Simulation summary

germanium (Ge), (As(Ge) + O(i)) complex, q = +1, C1, experimental lattice constants; DFT-PBEsol; average distance between the defect O and its 2 neighbouring Ge atoms in a supercell of 64 lattice sites sampled at a single k-point: 1.784 Å